With EV93, we obtain for NbVS4 (C2/m) a net spin moment of 0.3 μB/atom.